First-principles data

gaseous GaH2F | RPBE//r2SCAN+rVV10 (remark: only r2SCAN+rVV10 has a lab check's verdict) | E_dim per dimer (negative = bound): -1.21 eV
gas-phase dissociative ionization e⁻ + S2 → S⁺ + S + 2 e⁻, parent molecule: disulfur | CCSD(T)//ωB97X-D3(BJ) (remark: not checked against measurements) | 0 K thermochemical limit for the reaction: 14.53 eV
solid Sn(C12H26N2) (C12H26N2 has SMILES CC([N-]C(C)(C)C)C(C)[N-]C(C)(C)C), molecular crystal, space group P21/c, 8 formula units per primitive cell | rev-vdW-DF2 | mean r(Sn–N): 2.073 Å | intermolecular d_min(H···H): 2.13 Å | shortest intermolecular d(C···H): 2.70 Å | intermolecular d_min(C···C): 3.65 Å | intermolecular d_min(Sn···Sn): 4.01 Å
Rh(111) with 1.0×10¹⁴ F/cm² on its terrace, etch step *RhF2 + *F → RhF3(g) (the Rh is an adatom, and takes F from the terrace), 0.99 nm² cell | RPBE//r2SCAN+rVV10 (remark: not checked against measurements; a higher saddle may lie on the way; a structure isn't fully relaxed; its electronic state is in doubt; r2SCAN+rVV10's magnetism here may be an artefact; the open-shell product is less sure) | overall barrier including desorption (largest rise from any state to a later one): 2.31 eV
reaction Cu(acac)2* → Cu(acac)* + acac* on Al-terminated θ-CuAl2(001), acac: acetylacetonate | harmonic transition-state theory on optB88-vdW//rev-vdW-DF2 (remark: the same calculation in rev-vdW-DF2 missed its lab check on barriers; the saddle has no imaginary mode on a rigid slab; the surface itself rearranges; it probably has a faster way to split) | common logarithm of the reaction probability per molecule striking the surface from the gas at 300 °C: 0.0
gaseous Hf(NH2)(NMe2), name: amido(dimethylamido)hafnium | r2SCAN-D4//ωB97X-D3(BJ) (remark: not checked against measurements; more diffuse functions might bind the anion more) | EA (adiabatic): 0.38 eV | anion VDE: 0.52 eV
cubic BAs (F4̄3m), glide on (111) with slip vector 1/2[11̄0], in the shuffle set, with 2×10²⁰ free holes per cm³ | LDA on r2SCAN geometries (remark: not checked against measurements) | unstable stacking energy, atoms relaxed only perpendicular to the fault plane: 3014 mJ/m²
polar orthorhombic (Pca21) Hf0.5Zr0.5O2 with La on 12.5% of the cation sites and Nb on 12.5% of the cation sites, stress-free, one quasi-random Hf12Zr12La4Nb4O64 cell | LDA (remark: not checked against measurements) | lattice constant a: 5.233 Å | lattice constant b: 5.066 Å | cell length c: 5.079 Å